Calculations on the (100) surface of WGeSi (I4mm) (9.8 Å film) with r2SCAN yield an electron work function of 4.88 eV. With MS2, we obtain for a slab model of the (110) surface of elemental tin (roughly 10 angstroms thick) an electron work function of 4.29 eV.